According to r²SCAN+D3(BJ), a bismuth atom occupying a tellurium lattice site (site 1 of 5) in ZrHf3Se3Te5 in P3m1 (1 in 20) has a substitution energy of 1.73 eV. At the PET-MAD-S 1.6 (machine-learned potential) level, a bromine atom occupying a tellurium lattice site (site 1 of 2) in La8GeP3Te4 in R-3m (1 in 8) shows a substitution energy of -0.14 eV. At the r2SCAN level, Au substituting for Ge in chalcopyrite ZnGeP2 in I-42d (1 in 8) (remark: doubtful) shows a substitution energy of 2.03 eV. According to HSE06, Re substituting for Mo in MoNi3 in P63/mmc (1 in 6) has a substitution energy of 0.57 eV. According to HSE06, a lead atom occupying an aluminum lattice site (6-fold site) in AlGaMgO4 in Cm (1 in 8) has a substitution energy of 7.94 eV. At the PET-OMAD-S (machine-learned potential) level, Cd substituting for In (7-fold site) in Pt3In4 in R-3m (1 in 16) shows a substitution energy of 0.44 eV. According to PET-OMat-S (machine-learned potential), a gallium atom occupying a zinc lattice site in ZnFe4Ti in F-43m (1 in 4) has a substitution energy of -0.42 eV. At the WC level, Au substituting for Sn in Ca2SnO4 in Pbam (1 in 4) (remark: doubtful: it includes the strain energy of another functional's geometry) shows a substitution energy of 5.42 eV. At the LDA level, a silicon atom occupying a germanium lattice site in Sc4Ge3 in I-43d (1 in 12) shows a substitution energy of 0.29 eV. According to r²SCAN+rVV10, Ag substituting for Co (next to 1 Co, 2 Fe, 7 Ni and 2 Pd) in Fe3Co3PdNi9 in Pm (1 in 6) (remark: doubtful: it includes the strain energy of another functional's geometry) has a substitution energy of 0.96 eV. According to r2SCAN, In substituting for Al in MgAl2O4 spinel in Fd-3m (1 in 16) (remark: doubtful) has a substitution energy of 4.62 eV. At the HSE06 level, a silver atom occupying a magnesium lattice site in YLaMg4 in F-43m (1 in 32) shows a substitution energy of -0.32 eV. At the PBEsol level, a rhenium atom occupying a titanium lattice site (site 2 of 2) in D024 Pd3Ti in P63/mmc (1 in 12) shows a substitution energy of 4.10 eV. According to SevenNet-l3i5 (machine-learned potential), a fluorine atom occupying a carbon lattice site (6-fold site) in Al6C3N2 in R-3m (1 in 12) has a substitution energy of -0.28 eV. According to r2SCAN, Ir substituting for Si in chalcopyrite ZnSiAs2 in I-42d (1 in 8) (remark: doubtful) has a substitution energy of 1.53 eV. At the MACE-MPA-0 (machine-learned potential) level, W substituting for Ta in Ta2Ni3Zn in P63/mmc (1 in 12) shows a substitution energy of 0.28 eV.